1. ordered PtS0.5Se1.5 (P2/m), ultrathin sheet, layer count 1: PBE+D3(BJ) mean NN distance 2.458 Å, distance between the outermost atomic planes 7.575 Å, a-axis lattice constant 3.683 Å, unit-cell edge length b 6.379 Å
2. Mo2W2S3Se5 (P3m1), neutral sulfur-site vacancy (V_S) (site 3 of 3), relative to the pure elements, supercell of 36 atoms: PBE+D3(BJ) defect formation enthalpy ΔH_f 3.49 eV